Compound; Case; Functional; Remark; E − E_min (E_min: lowest energy found for this film) [meV per cation]
vacuum-separated HfO2 (101) slab containing 8 cation planes and constructed from the non-centrosymmetric orthorhombic structure (space group Pca2_1); polar c axis, coverage of 4 H2O per 36 Å² on each face; r2SCAN+rVV10; "not checked against measurements; includes the effect of the field from its faces' net charge; it may have no barrier to the lower form; only metastable"; 98
free-standing (101) slab of tetragonal (P42/nmc) Hf0.5Zr0.5O2 with 5 cation layers; 3.6 x 3.6 x 5.2 Å reference cell for hkl, interleaved Hf and Zr planes, top and bottom surfaces each with 4 HF adsorbed per 45 Å² cell; r2SCAN+rVV10; "not checked against measurements; it may have no barrier to the lower form; only metastable"; 5